DFT results

According to SCAN, BaO3Sb [R-3] (remark: doubtful: it includes the strain energy of another functional's geometry) has a ΔEf of -2.27 eV/atom. At the rVV10 level, ordered Ga0.875Al0.125S [P3m1] shows a ΔEf of -0.79 eV/atom. According to PET-MAD-S 1.6 (machine-learned potential), C4Nb5Mo3 [Cm] has a ΔEf of -0.43 eV/atom. At the GGA-PBEsol level, As2Ca [C2/m] shows a ΔEf of -0.66 eV/atom. According to GGA-PBEsol, Cu4GaMgZn2 [P4/mmm] has a ΔEf of -0.10 eV/atom. According to HSE06, Ir3Rh3V2 [P-6m2] (remark: doubtful: it includes the strain energy of another functional's geometry) has a ΔEf of -0.56 eV/atom. At the PET-MAD-S 1.6 (machine-learned potential) level, CaHSbZn [R-3m] shows a ΔEf of -0.65 eV/atom. According to GGA-PBEsol, SrAgSn3 [I4mm] has a ΔEf of -0.38 eV/atom. According to MACE-MPA-0 (machine-learned potential), Ca6AlPbO2 [Fm-3m] has a ΔEf of -1.47 eV/atom. At the LDA level, ordered Zn0.75Hg0.25Se [Amm2] shows a ΔEf of -0.49 eV/atom. At the HSE06 level, RhSn2 [I4/mcm] (remark: doubtful: it includes the strain energy of another functional's geometry) shows a ΔEf of -0.51 eV/atom. Experimentally, PbO2 (tetragonal, P42/mnm) has a formation enthalpy of -277.4 kJ/mol, or -0.9584 eV/atom (298 K). According to r²SCAN, lead(IV) oxide (PbO2) [Pnma] has a ΔEf of -0.90 eV/atom. According to r²SCAN, Br6InSr2Tl [R3] has a ΔEf of -1.88 eV/atom. According to LAK, SnTiZn2 [P4/mmm] has a ΔEf of -0.12 eV/atom. According to HSE06, ordered Mo0.25W0.75N [Amm2] (remark: doubtful: it includes the strain energy of another functional's geometry) has a ΔEf of -0.09 eV/atom. According to PET-OMAD-S (machine-learned potential), La2ScSn2 [Immm] has a ΔEf of -0.69 eV/atom. According to GGA-PBEsol, Ge2TaTi2Zr [P4mm] has a ΔEf of -0.65 eV/atom. According to optB86b-vdW, Cs2Ni4Se3S [Amm2] (remark: doubtful: it includes the strain energy of another functional's geometry) has a ΔEf of -0.60 eV/atom. According to PET-MAD-S 1.6+D3(BJ) (machine-learned potential), Cl6Fr2InTl [Fm-3m] has a ΔEf of -1.83 eV/atom. According to MACE-MPA-0 (machine-learned potential), MgPt6Ga [P4/mmm] has a ΔEf of -0.52 eV/atom. According to LDA, Si4TiVZr2 [Pm] (remark: doubtful: it includes the strain energy of another functional's geometry) has a ΔEf of -0.76 eV/atom. At the GGA-PBEsol level, Ag3Cu5 [Cmmm] shows a ΔEf of 0.10 eV/atom. At the HSE06 level, ZrTa2TiB4 [Pmm2] (remark: doubtful: it includes the strain energy of another functional's geometry) shows a ΔEf of -0.89 eV/atom. At the r²SCAN level, CeGa6Ir2La [Amm2] shows a ΔEf of -0.71 eV/atom. At the TM level, MgMnCo2 [P4/mmm] shows a ΔEf of 0.06 eV/atom. According to RPA@r²SCAN, NTi4 [Cmmm] has a ΔEf of -0.77 eV/atom. At the AM05 level, Al2C4MoTi5 [P-3m1] shows a ΔEf of -0.70 eV/atom. According to mBEEF, CaPbSn2Te4 [P2/m] (remark: doubtful: it includes the strain energy of another functional's geometry) has a ΔEf of -0.65 eV/atom. At the PET-OMAD-S (machine-learned potential) level, AlCuHg2S2Se2 [Fmm2] shows a ΔEf of -0.44 eV/atom. At the PET-OMat-S (machine-learned potential) level, GeSiTa2Y2 [P4mm] shows a ΔEf of -0.61 eV/atom. At the AM05 level, LaPtSi2 [R-3m] shows a ΔEf of -0.98 eV/atom. Measurements on AlAsO4 (P3121) find a formation enthalpy of -1431.1 kJ/mol (298.15 K). At the RPA@r²SCAN level, aluminium arsenate (AlAsO4) [F-43m] shows a ΔEf of -2.22 eV/atom.